{"compound": "ordered ZrPSe0.5S0.5", "space_group": "P4mm", "method": "r²SCAN", "formation energy from the elements [eV/atom]": -1.3}
{"compound": "U2NiSi3", "space_group": "Fmmm", "method": "r²SCAN", "volume per atom [A^3/atom]": 19}
{"compound": "BaSrSnO4", "space_group": "I4mm", "method": "AFQMC on the volume (with the RPA's size correction and r²SCAN's curve)", "volume from auxiliary-field quantum Monte Carlo [A^3/atom]": 15.52, "B0 (AFQMC) [GPa]": 119}
{"compound": "Ni2FeO2(BO3)", "space_group": "Pbam", "method": "r²SCAN", "maximum magnetic moment on an individual atom [μ_B]": 3.85, "μ_0M_s [T]": 0.42, "lowest energy among non-FM spin configurations, referenced to FM [meV per magnetic atom]": -68}